With PBEsol, we obtain for K5CuAs2 (R-3m, rhombohedral) a me* of 0.20 m0.